Calculated properties

r²SCAN+rVV10 predicts that the reaction Hf(MeCp)2Me(OMe) → Hf(MeCp)2(OMe)* + Me* (Hf(MeCp)2Me(OMe) = methoxo(methyl)bis(methylcyclopentadienyl)hafnium) at a full inhibitor layer of pyridine (bound by pyridine → C5H4N* + ½ H2; 4.7 per nm²), less one molecule per cell, on clean tungsten (110) surface (simulation cell cross-section 1.48 nm²) (remark: not checked against measurements; a product has no bond to the surface, and might desorb) has a reaction energy before product desorption, relative to the separated reactants of -0.21 eV.

RPBE//rev-vdW-DF2 gives the surface reaction CH3C(CH)CHC(C)CH2(ads) + O(ads) → CH3C(C)CHC(C)CH2(ads) + OH(ads) on Ru(10-15) (remark: not checked against measurements) a reaction energy for separately adsorbed reactants and products of -0.31 eV.

RPBE//rev-vdW-DF2 predicts that hfac ligand transfer from SiH2OC(CF3)(CHC(CF3)(O))* to the Rh(211) surface to give SiH2* (hfac: hexafluoroacetylacetonate) (remark: not checked against measurements) has a reaction energy for separately adsorbed reactants and products of -0.55 eV.

optB88-vdW//r²SCAN+rVV10 predicts that the reaction [C6H6N]* + GaMe3 → Me* + [C6H6N]GaMe2 (GaMe3 = trimethylgallium) at a full inhibitor layer of aniline (bound by aniline + OH* → C6H6N* + H2O; 4.5 per nm²), less one molecule per cell, on a-Al2O3 slab with 7.2 surface OH per nm² (simulation cell cross-section 1.11 nm²) (remark: not checked against measurements; one patch of a glass that a learned potential made; the slab has a lower form) has a reaction energy before product desorption, relative to the separated reactants of 0.18 eV and a reaction energy including product desorption, relative to the separated reactants of 0.77 eV.